compound  system  method  remark  ¹⁷O NMR quadrupolar coupling parameter C_Q [MHz]
a-InGaZnO4 obtained at a quenching rate of 270 K ps⁻¹  O atom (bonded to 2 In, 1 Ga and 1 Zn; 2.45 Å from the defect) at an O vacancy holding one H (charge -1; as H on metal; the missing O was bonded to 1 In and 2 Ga; nearest metals Ga at 1.7 Å, Ga at 1.8 Å, In at 2.5 Å, Ga at 3.4 Å and Zn at 3.4 Å)  HSE06 on r2SCAN geometries  such values missed their lab check; a learned potential made the glass; metals trap two of the electrons, and in HSE06 such forms are almost never as stable as charge +1; includes a lasting rearrangement of the glass  2.54
amorphous In-Zn-O with In:Zn = 2:1  O atom (bonded to 2 In and 2 Zn at 1.96 to 2.14 Å), sample 1, generated by quenching, no defect introduced  r2SCAN with semicore states  such values missed their lab check; a learned potential made the glass  2.53